Simulation summary

According to ωB97M-V//r2SCAN+rVV10, Hf(OMe)4 adsorbed on amorphous SiO2 with 4.1 F per nm² (coverage 0.69 per nm², reacted: split into HfC3H9O3 (on O) and CH3O (on Si), 1 Hf-O bond opened) (remark: not checked against measurements; one small patch, and a learned potential made the glass; counts from the monomer, though the vapour can be largely dimers; the surface is metastable, as it has a lower form; other products may be lower) has a reactive chemisorption energy, gas-phase reference (negative = exothermic) of -1.61 eV.

At the rev-vdW-DF2//r2SCAN+rVV10 level, N₂O on the 2×1 Si(100) surface, each dimer half OH- and half H-terminated, with the OH ends all on one side of the row (coverage 0.85 per nm², reacted: split into N2 (unbound) and O (on Si), 1 N-O bond opened) (remark: not checked against measurements; other products may be lower) shows a reactive chemisorption energy, gas-phase reference (negative = exothermic) of -4.60 eV.